Simulation summary

Compound	System	Theory	Remark	Result
amorphous In-Ga-Zn oxide (In:Ga:Zn = 2:1:1)	O atom (bonded to 3 In and 1 Ga at 1.89 to 2.62 Å), defect-free, quenched sample 8	r2SCAN with semicore states	such values missed their lab check; a learned potential made the glass; the sign means little, as η is near 1	C_Q (e²qQ/h) of ¹⁷O -3.91 MHz
amorphous In-Zn oxide (In:Zn = 2:1)	O atom (bonded to 3 In and 1 Zn at 1.95 to 2.33 Å), defect-free, quenched sample 6	r2SCAN with semicore states	such values missed their lab check; a learned potential made the glass	C_Q (e²qQ/h) of ¹⁷O 1.35 MHz
amorphous indium gallium zinc oxide with an atomic ratio of In:Ga:Zn = 1:2:1	O atom (bonded to 1 In and 2 Ga; to 1 In and 3 Ga without the defect; 2.59 Å from the defect) at an O vacancy (charge +2; the missing O was bonded to 1 In and 3 Ga; nearest metals In at 2.0 Å, Ga at 2.3 Å, Ga at 2.3 Å, Ga at 2.6 Å and Ga at 3.4 Å)	r2SCAN meta-GGA	such values missed their lab check; a learned potential made the glass; includes a lasting rearrangement of the glass; the sign means little, as η is near 1	C_Q (e²qQ/h) of ¹⁷O 3.90 MHz; EFG tensor asymmetry 1
amorphous indium-gallium oxide (3:1 In:Ga)	O atom (bonded to 2 In and 1 Ga at 1.82 to 2.15 Å), pristine, quenched model 6	LAK on r2SCAN geometries	such values missed their lab check; a learned potential made the glass	C_Q (e²qQ/h) of ¹⁷O 5.08 MHz
amorphous In-Ga oxide (In:Ga = 1:2)	O atom (bonded to 1 In and 2 Ga; 2.56 Å from the defect) at an O vacancy holding one H (charge -1; as H on metal; the missing O was bonded to 1 In and 2 Ga; nearest metals Ga at 1.7 Å, Ga at 1.9 Å, In at 2.2 Å, In at 3.2 Å and Ga at 3.5 Å)	HSE06 on r2SCAN geometries	such values missed their lab check; a learned potential made the glass; the structure isn't a minimum in HSE06; metals trap two of the electrons, and in HSE06 such forms are almost never as stable as charge +1	C_Q (e²qQ/h) of ¹⁷O 5.32 MHz
amorphous indium-zinc oxide (1:2 In:Zn)	O atom (bonded to 1 In and 3 Zn; 3.33 Å from the defect) at an O vacancy (charge +2; the missing O was bonded to 2 In and 2 Zn; nearest metals Zn at 2.2 Å, In at 2.5 Å, Zn at 2.6 Å, In at 2.6 Å and Zn at 3.3 Å)	LAK on r2SCAN geometries	such values missed their lab check; a learned potential made the glass	C_Q (e²qQ/h) of ¹⁷O -1.99 MHz
amorphous gallium-zinc oxide (1:5 Ga:Zn)	O atom (bonded to 1 Ga and 2 Zn; 3.44 Å from the defect) at interstitial H (charge -1; as a hydroxyl; nearest metals Zn at 2.4 Å, Ga at 2.4 Å, Zn at 2.5 Å, Zn at 2.7 Å and Zn at 2.7 Å)	LAK on r2SCAN geometries	such values missed their lab check; a learned potential made the glass; metals trap two of the electrons, and in HSE06 such forms are almost never as stable as charge +1; includes a lasting rearrangement of the glass	C_Q (e²qQ/h) of ¹⁷O 3.50 MHz
amorphous indium gallium zinc oxide with an atomic ratio of In:Ga:Zn = 10:1:1	O atom (bonded to 3 In and 1 Ga at 1.87 to 2.34 Å), pristine, quenched model 7	LAK on r2SCAN geometries	such values missed their lab check; a learned potential made the glass	C_Q (e²qQ/h) of ¹⁷O -2.55 MHz
amorphous indium gallium zinc oxide with an atomic ratio of In:Ga:Zn = 2:3:1	O atom (bonded to 3 In and 1 Zn at 2.03 to 2.34 Å), pristine, quenched model 7	LAK on r2SCAN geometries	such values missed their lab check; a learned potential made the glass	C_Q (e²qQ/h) of ¹⁷O 2.91 MHz
amorphous gallium-zinc oxide (1:2 Ga:Zn)	O atom (bonded to 2 Ga and 1 Zn at 1.82 to 2.00 Å), pristine, quenched model 3	r2SCAN with semicore states	such values missed their lab check; a learned potential made the glass	C_Q (e²qQ/h) of ¹⁷O 5.78 MHz
amorphous indium-zinc oxide (1:5 In:Zn)	O atom (bonded to 4 Zn; 2.27 Å from the defect) at an O vacancy (charge +2; the missing O was bonded to 4 Zn; nearest metals Zn at 2.2 Å, Zn at 2.2 Å, Zn at 2.3 Å, Zn at 2.6 Å and In at 2.9 Å)	HSE06 on r2SCAN geometries	such values missed their lab check; a learned potential made the glass; the sign means little, as η is near 1	C_Q (e²qQ/h) of ¹⁷O -1.50 MHz
amorphous indium gallium zinc oxide with an atomic ratio of In:Ga:Zn = 4:1:1	O atom (bonded to 3 In and 1 Ga; 2.73 Å from the defect) at an O vacancy holding two H (charge 0; as two H on metals; the missing O was bonded to 4 In; nearest metals In at 2.1 Å, In at 2.2 Å, In at 2.3 Å, In at 2.4 Å and Ga at 3.2 Å)	HSE06 on r2SCAN geometries	such values missed their lab check; a learned potential made the glass; the sign means little, as η is near 1	C_Q (e²qQ/h) of ¹⁷O -3.41 MHz
amorphous gallium-zinc oxide (2:1 Ga:Zn)	O atom (bonded to 3 Ga and 1 Zn; 3.16 Å from the defect) at an O vacancy (charge 0; the missing O was bonded to 3 Ga; nearest metals Ga at 1.3 Å, Ga at 1.8 Å, Ga at 2.9 Å, Zn at 3.4 Å and Ga at 3.5 Å)	HSE06 on r2SCAN geometries	such values missed their lab check; a learned potential made the glass; includes a lasting rearrangement of the glass; the sign means little, as η is near 1	C_Q (e²qQ/h) of ¹⁷O -2.70 MHz
amorphous gallium-zinc oxide (1:1 Ga:Zn)	O atom (bonded to 1 Ga and 2 Zn; 3.34 Å from the defect) at an O vacancy (charge +2; the missing O was bonded to 1 Ga and 3 Zn; nearest metals Ga at 2.1 Å, Zn at 2.7 Å, Zn at 2.8 Å, Zn at 2.9 Å and Ga at 3.2 Å)	HSE06 on r2SCAN geometries	such values missed their lab check; a learned potential made the glass; includes a lasting rearrangement of the glass	C_Q (e²qQ/h) of ¹⁷O 4.43 MHz
amorphous In-Ga oxide (In:Ga = 2:1)	O atom (bonded to 1 In and 2 Ga; 2.85 Å from the defect) at an O vacancy (charge 0; the missing O was bonded to 3 In and 1 Ga; nearest metals In at 2.0 Å, In at 2.1 Å, In at 2.1 Å, Ga at 2.3 Å and Ga at 4.0 Å)	r2SCAN meta-GGA	such values missed their lab check; a learned potential made the glass; it may ionize in a larger cell	C_Q (e²qQ/h) of ¹⁷O 4.95 MHz; EFG tensor asymmetry 0.23
amorphous indium-zinc oxide (1:1 In:Zn)	O atom (bonded to 2 In and 2 Zn; 2.65 Å from the defect) at an O vacancy with one H 2.2 Å away (charge -1; as H on metal; the missing O was bonded to 2 In and 1 Zn; the metals nearest to the vacant site are In at 1.6 Å, In at 1.8 Å, Zn at 2.3 Å, In at 3.2 Å and In at 3.3 Å)	HSE06 on r2SCAN geometries	such values missed their lab check; a learned potential made the glass; the structure isn't a minimum in HSE06; it may ionize in a larger cell; metals trap two of the electrons, and in HSE06 such forms are almost never as stable as charge +1	C_Q (e²qQ/h) of ¹⁷O -1.02 MHz
amorphous indium gallium zinc oxide with an atomic ratio of In:Ga:Zn = 3:1:1	O atom (neighbours Ga at 1.82 Å (which has 5 O), Ga at 1.85 Å (4 O), In at 2.47 Å (6 O); 2.35 Å from the defect) at an O vacancy with one H 2.8 Å away (charge -1; as H on metal; the missing O was bonded to 3 In; the metals nearest to the vacant site are In at 1.6 Å, In at 1.8 Å, In at 2.3 Å, In at 3.2 Å and Ga at 3.6 Å)	HSE06 on r2SCAN geometries	such values missed their lab check; a learned potential made the glass; it may ionize in a larger cell; metals trap two of the electrons, and in HSE06 such forms are almost never as stable as charge +1	C_Q (e²qQ/h) of ¹⁷O 5.55 MHz; EFG tensor asymmetry 0.23
amorphous indium gallium zinc oxide with an atomic ratio of In:Ga:Zn = 3:2:1	O atom (bonded to 2 In and 1 Ga; 3.78 Å from the defect) at interstitial H (charge -1; as H on metal; nearest metals Ga at 1.7 Å, In at 2.1 Å, In at 2.1 Å, In at 2.9 Å and Ga at 3.2 Å)	HSE06 on r2SCAN geometries	such values missed their lab check; a learned potential made the glass; usually not the lowest form at this charge	C_Q (e²qQ/h) of ¹⁷O 2.00 MHz
amorphous Ga₂O₃	O atom (bonded to 3 Ga at 1.85 to 2.01 Å), pristine, quenched model 8	r2SCAN with semicore states	such values missed their lab check; a learned potential made the glass	C_Q (e²qQ/h) of ¹⁷O 5.68 MHz
amorphous In₂O₃	O atom (bonded to 4 In; 3.36 Å from the defect) at interstitial H (charge -1; as a hydroxyl; nearest metals In at 2.5 Å, In at 2.6 Å, In at 2.7 Å, In at 2.9 Å and In at 3.0 Å)	r2SCAN meta-GGA	such values missed their lab check; a learned potential made the glass; it may ionize in a larger cell; metals trap two of the electrons, and in HSE06 such forms are almost never as stable as charge +1	C_Q (e²qQ/h) of ¹⁷O 2.36 MHz; EFG tensor asymmetry 0.56
amorphous indium gallium zinc oxide with an atomic ratio of In:Ga:Zn = 5:1:6	O atom (bonded to 2 In and 2 Zn at 1.92 to 2.16 Å), pristine, quenched model 7	r2SCAN with semicore states	such values missed their lab check; a learned potential made the glass	C_Q (e²qQ/h) of ¹⁷O 2.46 MHz
amorphous In-Ga-Zn oxide (In:Ga:Zn = 2:1:2)	O atom (bonded to 1 In, 1 Ga and 2 Zn at 1.80 to 2.23 Å), defect-free, quenched sample 6	LAK on r2SCAN geometries	such values missed their lab check; a learned potential made the glass	C_Q (e²qQ/h) of ¹⁷O -2.49 MHz
amorphous indium gallium zinc oxide with an atomic ratio of In:Ga:Zn = 2:1:3	O atom (bonded to 4 Zn; 3.80 Å from the defect) at interstitial H (charge +1; as a hydroxyl; nearest metals Ga at 2.4 Å, In at 2.5 Å, Zn at 2.6 Å, Zn at 2.7 Å and In at 3.2 Å)	LAK on r2SCAN geometries	such values missed their lab check; a learned potential made the glass; includes a lasting rearrangement of the glass	C_Q (e²qQ/h) of ¹⁷O -1.44 MHz
amorphous In-Ga oxide (In:Ga = 1:5)	O atom (bonded to 1 In and 2 Ga at 1.85 to 2.08 Å), defect-free, quenched sample 6	r2SCAN with semicore states	such values missed their lab check; a learned potential made the glass	C_Q (e²qQ/h) of ¹⁷O 5.46 MHz
amorphous indium-gallium oxide (1:1 In:Ga)	O atom (bonded to 1 In and 2 Ga at 1.85 to 2.08 Å), pristine, quenched model 5	r2SCAN with semicore states	such values missed their lab check; a learned potential made the glass	C_Q (e²qQ/h) of ¹⁷O 3.98 MHz
amorphous indium gallium zinc oxide with an atomic ratio of In:Ga:Zn = 3:1:2	O atom (of a hydroxyl; neighbours Ga at 1.92 Å (which has 4 O), Zn at 2.21 Å (3 O), In at 2.23 Å (6 O); H at 1.007 Å; 1.01 Å from the defect) at interstitial H (charge -1; as a hydroxyl; nearest metals Ga at 2.3 Å, Zn at 2.6 Å, In at 2.7 Å, Ga at 2.8 Å and In at 2.8 Å)	HSE06 on r2SCAN geometries	such values missed their lab check; a learned potential made the glass; it may ionize in a larger cell; metals trap two of the electrons, and in HSE06 such forms are almost never as stable as charge +1; the sign means little, as η is near 1	C_Q (e²qQ/h) of ¹⁷O 3.89 MHz; EFG tensor asymmetry 0.91
amorphous indium-zinc oxide (1:3 In:Zn)	O atom (bonded to 1 In and 3 Zn; 3.44 Å from the defect) at interstitial H (charge -1; as a hydroxyl; nearest metals Zn at 2.3 Å, Zn at 2.4 Å, Zn at 2.5 Å, Zn at 2.5 Å and Zn at 2.5 Å)	LAK on r2SCAN geometries	such values missed their lab check; a learned potential made the glass; it may ionize in a larger cell; metals trap two of the electrons, and in HSE06 such forms are almost never as stable as charge +1	C_Q (e²qQ/h) of ¹⁷O -3.62 MHz
amorphous indium gallium zinc oxide with an atomic ratio of In:Ga:Zn = 1:1:2	O atom (bonded to 1 In, 1 Ga and 2 Zn; 2.74 Å from the defect) at an O vacancy with one H 3.7 Å away (charge -1; as H on metal; the missing O was bonded to 2 Ga and 1 Zn; the metals nearest to the vacant site are Zn at 1.4 Å, In at 1.9 Å, Zn at 2.3 Å, Ga at 3.0 Å and Zn at 3.3 Å)	LAK on r2SCAN geometries	such values missed their lab check; a learned potential made the glass; metals trap two of the electrons, and in HSE06 such forms are almost never as stable as charge +1	C_Q (e²qQ/h) of ¹⁷O 3.49 MHz
amorphous indium-zinc oxide (5:1 In:Zn)	O atom (bonded to 4 In at 2.16 to 2.43 Å), pristine, quenched model 4	LAK on r2SCAN geometries	such values missed their lab check; a learned potential made the glass	C_Q (e²qQ/h) of ¹⁷O 2.03 MHz
amorphous Ga-Zn oxide (Ga:Zn = 5:1)	O atom (bonded to 3 Ga at 1.84 to 1.94 Å), defect-free, quenched sample 6	r2SCAN with semicore states	such values missed their lab check; a learned potential made the glass	C_Q (e²qQ/h) of ¹⁷O 5.93 MHz
amorphous In-Ga-Zn oxide (In:Ga:Zn = 1:4:1)	O atom (bonded to 3 Ga and 1 Zn; to 3 Ga without the defect; 3.95 Å from the defect) at an O vacancy holding two H (charge +2; as one H on metal and a hydroxyl; the missing O was bonded to 1 In, 1 Ga and 1 Zn; nearest metals Ga at 2.0 Å, In at 2.2 Å, Zn at 2.2 Å, Ga at 3.2 Å and Ga at 3.8 Å)	LAK on r2SCAN geometries	such values missed their lab check; a learned potential made the glass	C_Q (e²qQ/h) of ¹⁷O 3.63 MHz
amorphous InGaZnO₄	O atom (bonded to 1 Ga and 2 Zn; to 1 In, 1 Ga and 1 Zn without the defect; 2.12 Å from the defect) at an O vacancy (charge +2; the missing O was bonded to 1 In and 2 Zn; nearest metals Zn at 2.0 Å, In at 2.2 Å, Zn at 2.4 Å, Ga at 2.7 Å and Ga at 2.7 Å)	HSE06 on r2SCAN geometries	such values missed their lab check; a learned potential made the glass	C_Q (e²qQ/h) of ¹⁷O 5.67 MHz